Calculations on holes in Ba2Mg2As3 (space group No. 12) with HSE06 + spin-orbit coupling yield a S (900 K, doping 1e+18 cm⁻³) of 303 μV/K, a S (900 K, doping 1e+19 cm⁻³) of 410 μV/K, a S (900 K, doping 1e+20 cm⁻³) of 220 μV/K and a S (900 K, doping 1e+21 cm⁻³) of 35 μV/K.
With r2SCAN, we obtain for Bi2IrO6 (space group No. 7) a vibrational Helmholtz free energy at 50 K of 56 meV per atom, a vibrational Helmholtz free energy at 100 K of 53 meV per atom, a vibrational Helmholtz free energy at 200 K of 41 meV per atom, a vibrational Helmholtz free energy at 298 K of 20 meV per atom, a vibrational Helmholtz free energy at 600 K of -83 meV per atom and a vibrational Helmholtz free energy at 1000 K of -275 meV per atom.
Calculations on Cu2InAlTe4 (space group No. 121) with HSE06 + spin-orbit coupling yield an intrinsic Seebeck coefficient along the a axis at 600 K of -404 μV/K, an intrinsic Seebeck coefficient along the a axis at 900 K of -285 μV/K, a thermoelectric power of the undoped crystal parallel to the c axis at 600 K of -203 μV/K and a thermoelectric power of the undoped crystal parallel to the c axis at 900 K of -96 μV/K.
Calculations on Ba3AlP3 (space group No. 64) (at 300 K) with r2SCAN+rVV10 yield a κL along a in a single 100 nm grain of 1.0 W/m-K, a κL along b in a single 100 nm grain of 1.1 W/m-K and a grain-interior phonon thermal conductivity parallel to c at 100 nm grain size of 1.0 W/m-K.